{"compound": "Cu5Ga6", "space_group": "Immm", "method": "DFT-r2SCAN", "average QTAIM charge of Cu [e]": -0.17, "average QTAIM charge of Ga [e]": 0.14}
{"compound": "Ni3In4", "space_group": "C2/m, No. 12", "method": "DFT-r2SCAN", "interband imaginary permittivity ε″ at 3 eV": 17, "interband imaginary permittivity ε″ at 5 eV": 6.2}
{"compound": "antiperovskite Mn3InN", "space_group": "Pm-3m, No. 221", "experiment": "saturation moment per atom 0.618 μB (perovskite, ferromagnetic, per Mn atom)", "method": "r2SCAN+SOC", "magnetic anisotropy constant K [MJ/m³]": -0.41, "E_MCA [meV per magnetic atom]": -0.059, "spin magnetisation [T]": 0.59}
{"compound": "C5H5CuIN3O", "space_group": "C2/c", "method": "DFT-HSE06", "theoretical E_g^dir [eV]": 1.58, "theoretical band gap with SOC [eV]": 1.44, "theoretical lowest direct bandgap including spin-orbit interaction [eV]": 1.53}